Computed values

Calculations on gaseous HfF4(NMe3) (name: tetrafluoro(trimethylamine)hafnium) with binary-encounter-Bethe (BEB) theory on G0W0 levels//ωB97X-D3(BJ) (remark: not checked against measurements) yield an electron-impact ionization rate coefficient (Maxwellian electrons, kT = 2 eV) of 1.1e-16 m³/s, an electron-impact ionization rate coefficient (Maxwellian electrons, kT = 3 eV) of 1.5e-15 m³/s, an electron-impact ionization rate coefficient (Maxwellian electrons, kT = 5 eV) of 1.4e-14 m³/s and an electron-impact ionization rate coefficient (Maxwellian electrons, kT = 10 eV) of 9.5e-14 m³/s.